DFT results

Q: What does transition-state theory on r2SCAN+rVV10 give for the reaction Ru(tmm)(CO)3 → Ru(tmm)(CO)2* + CO (Ru(tmm)(CO)3 = tricarbonyl(trimethylenemethane)ruthenium) at a full inhibitor layer of (dimethylamino)trimethylsilane (bound by SiMe3(NMe2) + H* → SiC3H9* + C2H7N; 3.4 per nm²), less one molecule per cell, on OH-terminated amorphous InGaZnO4 (6.9 OH nm⁻²) (1.16 nm² cell, gas at 10 Pa) (remark: not checked against measurements; from a constrained structure, not a true saddle; one patch of a glass that a learned potential made; the slab has a lower form; with estimated vibrations)?
A: The log10(net TOF / s⁻¹) at 150 °C, without competing reactions is -22.9, the log10(net TOF / s⁻¹) at 250 °C, without competing reactions is -18.7 and the log10(net TOF / s⁻¹) at 350 °C, without competing reactions is -15.7.

Task: estimate the r2SCAN+rVV10 result for P42/nmc ZrO2 containing 6.25 cation% Sn and non-compensating O vacancies on 3.12% of the O sublattice (stress-free, one quasi-random Zr30Sn2O62 cell).
Answer: crystal density 6.103 g/cm^3 and effective polar phonon frequency ω_eff 225 cm-1

Task: estimate the DFT-PBEsol result for substitutional Ar (Rh site) at the 1/2⟨110⟩ dislocation of 60° character in elemental rhodium (Fm-3m, #225) (Burgers vector 1/2⟨110⟩, line along ⟨110⟩, glide plane (111), one defect per 8.0 Å of line).
Answer: dNN(Ar) at the dislocation core 2.61 Å, Löwdin Q(Ar), core site 0.29 e, distance of the lowest-energy site from the dislocation core centre 3.1 Å and excess Voronoi cell volume at its preferred segregation site in the solute-free core 7.3 %

Q: What does r2SCAN+rVV10//rev-vdW-DF2 give for the bond scission of adsorbed CCO that gives C2* and O* on ruthenium (10-15) (remark: not checked against measurements)?
A: The reaction energy with each species adsorbed separately is -1.05 eV.

Task: estimate the RPBE//rev-vdW-DF2 result for N2H4 adsorbed on N/Ti-terminated TiN(100) (remark: the same calculation in rev-vdW-DF2 missed its lab check).
Answer: surface binding energy of the adsorbate, Eb (negative if bound) -0.27 eV and formation energy with NH3(g) and H2(g) as reference states 1.74 eV

Task: estimate the HSE06 ΔSCF on r2SCAN+rVV10 geometries result for a Hf atom (in C6H18HfN3; bonded to 3 N, and to N and 2 O of the surface) of the adsorbed product of the step N-H* + Hf(NMe2)4 → N-Hf(NMe2)3* + HNMe2 on aminated monoclinic HfO2(001) with 3.8 × 10¹⁴ cm⁻² bridging NH2 and 3.8 × 10¹⁴ cm⁻² bridging OH (coverage 0.95 per nm²) (remark: not checked against measurements; the surface is metastable, as it has a lower form; the product may have lower forms; less sure for a transition metal in a compound).
Answer: Hf 4f7/2 CLS (reference: Hf bonded to 4 N in gas-phase TDMAHf) -0.34 eV

Q: What does B3LYP-D4/C-PCM give for the third intermediate in the aqueous cleavage of the Si-Si bond of SiH2F-SiH3 (a cluster model of silicon) by F⁻ (3 further explicit waters, etchant at 1 mol/L, associative path; at this point: with the bond broken and a new group on the center)?
A: The Si-Si bond distance (bond to the leaving group) is 5.689 Å, the new-bond length d(Si–O) is 1.942 Å and the angle between the newly formed bond and the leaving-group bond is 41 degrees.

Q: What does transition-state theory on rev-vdW-DF2//r2SCAN+rVV10 give for tricarbonyl(1,3-cyclohexadiene)ruthenium adsorbed on NH2/NH-terminated amorphous Si3N4 (4.3 NH2/nm², 4.3 NH/nm²) (1.16 nm² cell) (remark: not checked against measurements; one patch of a glass that a learned potential made; the slab has a lower form)?
A: The Arrhenius Ea for molecular desorption at 250 °C is 0.58 eV, the log10 of the first-order rate constant for molecular desorption in s⁻¹ at 150 °C is 10.8, the log10 of the first-order rate constant for molecular desorption in s⁻¹ at 250 °C is 12.2 and the log10 of the first-order rate constant for molecular desorption in s⁻¹ at 350 °C is 13.0.

Task: estimate the rev-vdW-DF2//r2SCAN+rVV10 result for bis(cyclopentadienyl)dihydridomolybdenum adsorbed on a full inhibitor layer of (dimethylamino)trimethylsilane (bound by SiMe3(NMe2) + H* → SiC3H9* + C2H7N; 2.7 per nm²), less one molecule per cell, on amorphous Al2O3 with 7.2 OH per nm² (1.11 nm² cell) (remark: not checked against measurements; one patch of a glass that a learned potential made; the slab has a lower form).
Answer: molecular adsorption energy, E(surface + molecule) − E(surface) − E(molecule) -0.78 eV

Q: What does DFT-HSE06 give for the Pd_{Si} defect in α-quartz silicon(IV) oxide (net spin 1 μB at charge -1 and 0 μB at charge -2, in a metastable form at charge -2) (remark: a lower electronic state was found; one vibration describes it poorly; a lower state was found; such values missed their lab check)?
A: The Huang–Rhys factor in charge state -1, starting from the geometry of charge state -2 is 63, the effective vibrational energy ħΩ of the charge -1 state along the -1/-2 configuration coordinate is 15 meV, the Huang–Rhys factor in charge state -2, starting from the geometry of charge state -1 is 49, the effective vibrational energy ħΩ of the charge -2 state along the -1/-2 configuration coordinate is 21 meV and the photoluminescence linewidth at 0 K for recombination of a valence-band hole with the defect in charge state -2 is 0.53 eV.

Q: What does DD-r2SCAN give for Li on Ga's site in beta-Ga2O3 (C2/m) (on the Ga site with 4 O neighbours at a mean 1.84 Å, net spin 1 μB at charge -1 and 0 μB at charge -2, in a metastable form at charge -2) (remark: the host also self-traps holes; such barriers missed their lab check, and real ones can be far lower)?
A: The ΔEb for h⁺ capture (Marcus), initial charge state -2 is 0.25 eV.

Task: estimate the DD-RSH-CAM result for the Fe_{Si} defect in diamond cubic elemental silicon (Fd-3m, #227) (remark: less sure for a partly filled d or f shell; this method missed its lab check).
Answer: ε(0/-) − Ev 0.67 eV and Ec − ε(0/-) 0.42 eV

Task: estimate the r2SCAN + Landauer transport result for the W(110)–Rh(111) contact (bcc W, fcc Rh) (listed from the bottom up, matched at 5:6 surface cells, strained by up to 1.9%, each crystal's close-packed rows turned from the last one's by 19°) (remark: this method missed its lab check; an idealized interface; it has moments that may be an artifact; a lower structure may exist).
Answer: area-specific resistance 1.52 fΩ m², mean electron reflection probability for incidence from the lower W 46.4 %, average probability that an electron coming from the upper Rh is reflected 81.4 % and G/A (Landauer) 0.4194 ×10¹⁵ S/m²

Task: estimate the r2SCAN+rVV10//rev-vdW-DF2 result for the bond scission of adsorbed CH3C(CH2)O that gives CH3C(CH)O* and H* on molybdenum (110) (remark: the same calculation in rev-vdW-DF2 missed its lab check).
Answer: activation barrier relative to the adsorbed reactant 0.46 eV

Q: What does r2SCAN+rVV10//rev-vdW-DF2 give for the surface reaction Al(N(CH3)2)[MeC(NMe)2]* → Al(N(CH3)2)* + MeC(NMe)2* on Al3Sc(111) terminated by Al and Sc (Me-amd: N,N'-dimethylacetamidinate) (remark: the same calculation in rev-vdW-DF2 missed its lab check; DFT didn't follow the whole path)?
A: The activation barrier relative to the adsorbed reactant is 1.15 eV.

Task: estimate the RPBE result for the Pt_{Ni}–Va_{Ni} center in nickel (Fm-3m, #225) (in the lowest form on its migration path).
Answer: solute local moment 0.3 μB and total magnetization change on defect formation -1.0 μB